DFT results

DFT (r2SCAN) gives substitutional Fe on the Si site at a perfect screw dislocation in silicon (space group Fd-3m) (Burgers vector 1/2⟨110⟩, line along ⟨110⟩, core structure: glide set, reconstructed with a double period, one defect per 15.4 Å of line) (remark: this method missed its lab check) a binding energy to the dislocation (positive = attractive) at a Fermi level 0.21 eV above the VBM of 1.39 eV and a binding energy to the dislocation (positive = attractive) at a Fermi level 0.57 eV above the VBM of 1.17 eV.
r2SCAN+rVV10 gives a free-standing (111) slab of monoclinic (P21/c) ZrO2 with 5 cation layers (49 Å² surface cell, 5 H2O added to each of the top and bottom faces) (remark: not checked against measurements) a mean cation–O bond length for 3-coordinate O at the surface of 2.12 Å, a mean Bader charge qB of μ_3-O at the surface of -1.31 e, a mean cation–O bond length for 4-coordinate O at the surface of 2.19 Å, a mean Bader charge qB of μ_4-O at the surface of -1.36 e, an average bond length d_avg between surface OH and its 1 coordinating cation of 2.17 Å and an average Bader charge of surface OH bonded to 1 cation of -0.69 e.
transition-state theory on r2SCAN+rVV10 gives H2 adsorbed on a full inhibitor layer of ethanol (bound by EtOH → C2H5O* + ½ H2; 4.7 per nm²) on Cu(111) (clean surface) (cell footprint 1.48 nm²) (remark: this method missed its lab check on layers' densities and losses) a log10(ν_des / s⁻¹) for desorption of the intact molecule at 250 °C of 11.8, a log10 of the molecular desorption rate constant in s⁻¹ at 150 °C of 12.6, a log10 of the molecular desorption rate constant in s⁻¹ at 250 °C of 12.5, a log10 of the molecular desorption rate constant in s⁻¹ at 350 °C of 12.4 and a log10 of the molecular desorption rate constant in s⁻¹ at 450 °C of 12.3.
DFT (r2SCAN) gives amorphous In2O3 containing one interstitial O2 molecule (site: beside a void, species at charge 0: triplet O2, metal bonds: none for one O and In at 2.54 Å for the other, Fermi level: CBM, reference: O2 gas) (remark: a learned potential made the glass; not checked against measurements, and a related check on crystals missed; without dispersion; one site in one model; in a larger cell the conduction band may take its electrons) a defect formation energy E^f[X^q] for q = -2 of 0.77 eV.
DD-PBE0 gives one added water molecule (whole or as two hydroxyls) in amorphous InGaZnO4 of low density (4.75 g/cm³) (mean over sites beside voids) (remark: a learned potential made the glass; not checked against measurements, and a related check on crystals missed) an energy of two hydroxyls relative to the intact molecule of -0.49 eV.
RPBE//rev-vdW-DF2 gives the reaction CHC* → C2* + H* on Ru(10-11) a reaction barrier measured from the adsorbed reactant of 1.49 eV.
scalar-relativistic r2SCAN predicts that a two-atom system of uncharged Sr and Hf in free space (lowest-energy electronic solution found, vs. two non-interacting atoms) (remark: not checked against measurements) has a V(r = 0.8 Å) of 566.0 eV, a V(r = 0.9 Å) of 351.3 eV and a V(r = 1 Å) of 223.0 eV.
DFT (r2SCAN) predicts that tetragonal P42/nmc ZrO2 with Si substituting 6.25% of the cations (film constrained in plane to the (111) net of the polar phase, biaxially strained by -2%, own lowest-energy orientation, alloy modeled by one Zr30Si2O64 SQS) (remark: the same calculation in r2SCAN+rVV10 missed its lab check; the polar phase is strongly distorted) has an energy above the polar Pca2_1 film of -64.4 meV per formula unit.
DFT (LDA) gives anatase TiO2 with 1 Ta for Ti and 1 N for O in 8 formula units (lowest arrangement found, stress-free, space group Cm, the ideal anatase cell's axes a ≤ b) (remark: not checked against measurements; includes local shifts around the defects) an average a-axis polar displacement of titanium atoms of 0.000 Å, an average polar shift of Ti in the b direction of 0.005 Å, a c component of the average Ti polar displacement of 0.024 Å and a P_ionic from formal oxidation states of 3.8 μC/cm2.
CCSD(T)//PBE0-D3(BJ) gives the gas-phase reaction Zr(NMe2)4 + H2S → Zr(NMe2)3(SH) + HNMe2 (remark: not checked against measurements) a ΔH_298K for the reaction of -44.7 kJ mol⁻¹.
ωB97M-V/SMD//B3LYP-D4 gives the reaction CH3C(O)OOH + SiH(SiH3)3 → CH3COOH + Si(OH)(SiH3)3 in aqueous solution (solutes in molecular (undissociated) form, 1 M in pure water, implicit solvation only) (remark: checked against only a few measurements) a ΔrG(25 °C) of -395.1 kJ mol⁻¹ and a reaction electronic energy of -402.5 kJ mol⁻¹.
DD-RSH-CAM predicts that a Ge dopant on a Se site in 2H-molybdenum diselenide has an E(0/−) - E_VBM of 0.51 eV, an E_CBM - E(0/−) of 0.87 eV, an E(−/2−) - E_VBM of 1.04 eV and an E_CBM - E(−/2−) of 0.34 eV.
r2SCAN+rVV10 predicts that the rutile modification of TiO2 ((111) film clamped to the lattice of SnO2, space group Cc, the ideal rutile cell's axes a ≤ b) (remark: not checked against measurements; undoped rutile TiO2 comes out much too soft) has an average a-axis polar displacement of titanium atoms of 0.084 Å, an average polar shift of Ti in the b direction of 0.084 Å and a c component of the average Ti polar displacement of 0.078 Å.
hybrid DFT (HSE06) predicts that N at an interstitial site in quartz (silica) (space group P3221) (net magnetization 0 μB (q = -1), 1 μB (q = -2), metastable geometry for q = -1) (remark: one charge is never the lowest (negative U)) has an E(−/2−) - E_VBM of 6.30 eV and an E_CBM - E(−/2−) of 1.52 eV.
r2SCAN on r2SCAN+rVV10 geometries gives a Si atom (in C6H15O3Si; bonded to 3 O, and to N of the surface) of the adsorbed product of the step N-H* + Si(OEt)4 → N-Si(OEt)3* + EtOH on (0001) surface of β-Si3N4 with NH2 and NH coverages of 6.0 and 6.0 nm⁻² (coverage = 0.67/nm2) (remark: the product may have lower forms) a Bader effective charge of silicon in the ground state of 3.17 e, a Bader charge on Si in the core-hole state, including the charge of the hole of 3.33 e and an increase in the adsorbate's Bader electron population with the core hole (an overestimate of the charge transfer) of 0.31.
rev-vdW-DF2 predicts that the reaction CoO(Cp)* → Co(Cp)* + O* on Co(0001) (remark: this method puts whole depositions too far uphill) has a reaction energy at infinite separation of the adsorbed species of 0.03 eV.